Computed values

crystal & symmetry & method & mean atomic volume [Å³/atom] \\
\hline
Na₃VBO₇P & P2₁/m & r²SCAN+U & 11.6 \\
scheelite-type Mo₂NdNaO₈ & - & r2SCAN & 13.4 \\